Simulation summary

PbCdSe2 (P3m1), at 4 GPa | DFT-HSE06 | calculated band gap E_g 1.29 eV
Ruddlesden–Popper K3Cd2F7 (I4/mmm) | DFT (LDA) | calculated band gap E_g 3.43 eV
AgSbS16F6 (C2/c) | r²SCAN+D3(BJ) | calculated band gap E_g 2.84 eV
Ca2TeF2 (P-3m1) | DFT-HSE06 | calculated band gap E_g 2.42 eV
SnGePb4 (P-3m1), at 1 GPa | DFT-r2SCAN | calculated band gap E_g 0.00 eV
C9H6CrO3 (P21/m), under an applied pressure of 1 GPa | DD-RSH-CAM | calculated band gap E_g 5.96 eV
CdBH5 (C2/c), ε_biax = -0.5% in the (001) plane | DD-PBE0 | calculated band gap E_g 4.29 eV
In2Ga3P4As (Cm), -2% strain applied along the [100] axis | DFT-PBEsol | calculated band gap E_g 0.87 eV